Computed values

the cleavage of adsorbed SiF2I2 into adsorbed SiF2I and one I adatom on the Si-terminated (021) face of TiSi2 in the C49 structure (lattice constants ordered a < c < b) was studied in rev-vdW-DF2, where its Si-I bond length in the transition state (breaking bond) equals 2.70 Å, its rigid-slab imaginary frequency at the first-order saddle point, given as a positive number equals 60 1/cm, its q_Bader(ads) at the TS equals -0.28 e and its E_ZPE(TS) − E_ZPE(IS) equals -0.03 eV.